DFT results

| Formula | Symmetry | System | Functional | Remark | ²⁷Al isotropic hyperfine coupling constant [MHz] | Axial part b of the aluminum-27 hyperfine interaction (A∥ = A_iso + 2b) [MHz] |
|---|---|---|---|---|---|---|
| wurtzite AlN | P63mc | C on N's site next to Zn on Al's site, charge -1, spin 1/2, about C3v symmetry, nucleus: Al with 3 N at 1.89 to 1.92 Å and 1 C at 1.91 Å, 1.91 Å from the atom with the most spin, mean of 3 alike | PBEsol on HSE06 geometries | the isotropic part lacks core polarization | -20.8 | 1.60 |